| Compound | Symmetry | System | Theory | Remark | Result |
|---|---|---|---|---|---|
| HfMoN | P4/nmm | - | PBEsol+DMFT at 600 K | - | magnetic ions' share of the states at the poorer edge of the gap by DMFT, taken as 0 if there is no gap or a wide band sets it 0.00 % |
| pyrochlore Ru₂Ca₂O₇ | - | double counting: fixed, bands: pbesol, kelvin: 600 | PBEsol+DMFT at 600 K with a fixed double counting | - | magnetic ions' share of the states at the poorer edge of the gap by DMFT, taken as 0 if there is no gap or a wide band sets it 0.00 % |
| MnFeGa | P63/mmc | double counting: fixed, bands: pbesol, kelvin: 600 | PBEsol+DMFT at 600 K with a fixed double counting | - | magnetic ions' share of the states at the poorer edge of the gap by DMFT, taken as 0 if there is no gap or a wide band sets it 0.00 %; mean lasting moment of the Mn atoms by DMFT 3.29 μB |
| TaTm₅N₆ | C2/m | - | r2SCAN+DMFT at 600 K | 4f levels left out | magnetic ions' share of the states at the poorer edge of the gap by DMFT, taken as 0 if there is no gap or a wide band sets it 0.00 % |
| Ca3Ru2O7 | Cmc21 | double counting: fixed, bands: r2scan, kelvin: 600 | r2SCAN+DMFT at 600 K with a fixed double counting | - | magnetic ions' share of the states at the poorer edge of the gap by DMFT, taken as 0 if there is no gap or a wide band sets it 0.00 % |
| Mn₂CaAs₂ | P3̄m1 | double counting: following, kelvin: 600 | r2SCAN+DMFT at 600 K | - | magnetic ions' share of the states at the poorer edge of the gap by DMFT, taken as 0 if there is no gap or a wide band sets it 34 % |
| Fe₂₃Mg₆ | Fm3̄m | - | r2SCAN+DMFT at 600 K with a fixed double counting | - | magnetic ions' share of the states at the poorer edge of the gap by DMFT, taken as 0 if there is no gap or a wide band sets it 0.00 %; mean lasting moment of the Fe atoms by DMFT 1.38 μB |
| Al₅Co₆Mn | Cmmm | - | r2SCAN+DMFT at 600 K with a fixed double counting | - | magnetic ions' share of the states at the poorer edge of the gap by DMFT, taken as 0 if there is no gap or a wide band sets it 0.00 % |